First-principles data

DFT-PBEsol predicts that the Ti-Nb-Al compound TiNbAl6 (#67) (P = 2 GPa) has a R(589 nm) of 50.95 %, an optical constant n at 589 nm of 4.501, a k at 589 nm of 2.538, an optical constant n at 193 nm of 0.932 and a k at 193 nm of 3.204.